Simulation summary

crystal, symmetry, case, method, remark, result
oxygen-vacancy–nitrogen complex near the interface of an amorphous Al2O3 film on amorphous InGa3Zn2O8, -, 4.9 Å into the amorphous InGa3Zn2O8 from interface 1, HSE06 hybrid DFT, one site in one model; the glass itself may hold the carrier; this method missed its lab check, transition level above valence band of amorphous InGa3Zn2O8 (+1/0) 2.07 eV; transition level above valence band of amorphous InGa3Zn2O8 (0/-1) 2.51 eV
an isolated pair of neutral F and Cd atoms, -, "lowest electronic state found, relative to the separate atoms", scalar-relativistic Hartree-Fock, not checked against measurements, interaction energy (0.5 Å apart) 867.5 eV; interaction energy (0.6 Å apart) 481.8 eV; interaction energy (0.7 Å apart) 282.8 eV; interaction energy (0.8 Å apart) 172.6 eV; interaction energy (0.9 Å apart) 108.2 eV; interaction energy (1 Å apart) 69.13 eV
Si2ON2, Cmc21, As on O's site, DD-RSH-CAM, -, "distance from the As atom to its nearest neighbour, Si (charge 0) 2.25 Å; displacement of the As atom from the lattice site (charge 0) 1.05 Å; distance from the As atom to its nearest neighbour, Si (charge -1) 2.18 Å; displacement of the As atom from the lattice site (charge -1) 1.05 Å"
gas-phase reaction SiCl(CH3)3 + cyclo[OSiH2OSiH2OSiH2] → Si(CH3)3(OSiH2OSiH2OSiH2Cl), -, second reactant: a molecular model of a siloxane ring of three Si; surface modeled: silica, transition-state theory with Eckart tunneling on ωB97M-V//ωB97X-D3(BJ), "not checked against measurements; part of the path wasn't followed, so the barrier may be higher", "log10 of the reaction probability per collision (100 °C, high-pressure limit) -25.7; log10 of the reaction probability per collision (200 °C, high-pressure limit) -21.5; log10 of the reaction probability per collision (300 °C, high-pressure limit) -18.7; log10 of the reaction probability per collision (400 °C, high-pressure limit) -16.8"